monoclinic Mg6HfV2O10 in No. 11 (temperature: 300) was studied in Boltzmann equation in r2SCAN, where its mean width of the phonons, as a share of their frequency, at 300 K by the Boltzmann equation in r2SCAN equals 0.97 % and its share of the lattice thermal conductivity that is tunnelling between modes at 300 K by the Boltzmann equation in r2SCAN equals 11.03 %.

triclinic K2Ba7(O2)8 in No. 2 (temperature: 300) was studied in Boltzmann equation in r2SCAN, where its mean width of the phonons, as a share of their frequency, at 300 K by the Boltzmann equation in r2SCAN equals 9.12 %.